Computed values

Within r2SCAN shifted to the HSE06 gap, BaZn2Si2O7 in Cmcm is found to have an E_onset (direct absorption, α = 1/μm) of 5.98 eV, a computed energy difference ΔE (absorption onset minus band gap) of 0.71 eV, an E_onset (direct absorption, α = 10/μm) of 6.77 eV, an α_direct at λ = 589 nm of 0.00 per μm and a maximum theoretical PV efficiency for a 0.5-micrometer-thick absorber (direct absorption only) of 0.0 %. Within r2SCAN shifted to the HSE06 gap, Pb2CrO5 in C2/m is found to have an E_onset (direct absorption, α = 1/μm) of 3.03 eV, a computed energy difference ΔE (absorption onset minus band gap) of 0.38 eV, an E_onset (direct absorption, α = 10/μm) of 3.19 eV, an α_direct at λ = 589 nm of 0.00 per μm and a maximum theoretical PV efficiency for a 0.5-micrometer-thick absorber (direct absorption only) of 3.6 %. Within r2SCAN shifted to the HSE06 gap, γ-antimony sesquioxide is found to have an E_onset (direct absorption, α = 1/μm) of 3.89 eV, a computed energy difference ΔE (absorption onset minus band gap) of 0.34 eV, an E_onset (direct absorption, α = 10/μm) of 4.16 eV, an α_direct at λ = 589 nm of 0.00 per μm and a maximum theoretical PV efficiency for a 0.5-micrometer-thick absorber (direct absorption only) of 0.2 %. Within r2SCAN+U shifted to the HSE06 gap, CrSnF5 in Immm is found to have an E_onset (direct absorption, α = 1/μm) of 3.85 eV, a computed energy difference ΔE (absorption onset minus band gap) of 0.10 eV, an E_onset (direct absorption, α = 10/μm) of 4.45 eV, an α_direct at λ = 589 nm of 0.00 per μm and a maximum theoretical PV efficiency for a 0.5-micrometer-thick absorber (direct absorption only) of 0.1 %. Cs5(AsO4)F2 in Amm2 was studied in r2SCAN+rVV10 shifted to the HSE06 gap, where its E_onset (direct absorption, α = 1/μm) equals 5.84 eV, its computed energy difference ΔE (absorption onset minus band gap) equals 0.84 eV, its E_onset (direct absorption, α = 10/μm) equals 6.78 eV, its α_direct at λ = 589 nm equals 0.00 per μm and its maximum theoretical PV efficiency for a 0.5-micrometer-thick absorber (direct absorption only) equals 0.0 %. NaLi2Tl3Br6 in C2/m was studied in r2SCAN+rVV10 shifted to the HSE06 gap, where its E_onset (direct absorption, α = 1/μm) equals 4.02 eV, its computed energy difference ΔE (absorption onset minus band gap) equals 1.01 eV, its E_onset (direct absorption, α = 10/μm) equals 4.27 eV, its α_direct at λ = 589 nm equals 0.00 per μm and its maximum theoretical PV efficiency for a 0.5-micrometer-thick absorber (direct absorption only) equals 0.2 %. Ba2NpZrO6 in C2/m was studied in r2SCAN shifted to the HSE06 gap, where its E_onset (direct absorption, α = 1/μm) equals 4.02 eV, its computed energy difference ΔE (absorption onset minus band gap) equals 0.29 eV, its E_onset (direct absorption, α = 10/μm) equals 4.60 eV, its α_direct at λ = 589 nm equals 0.00 per μm and its maximum theoretical PV efficiency for a 0.5-micrometer-thick absorber (direct absorption only) equals 0.1 %. Within r2SCAN shifted to the HSE06 gap, Ra2AcSbO6 in R-3 is found to have an E_onset (direct absorption, α = 1/μm) of 5.66 eV, a computed energy difference ΔE (absorption onset minus band gap) of 0.62 eV, an E_onset (direct absorption, α = 10/μm) of 6.29 eV, an α_direct at λ = 589 nm of 0.00 per μm and a maximum theoretical PV efficiency for a 0.5-micrometer-thick absorber (direct absorption only) of 0.0 %.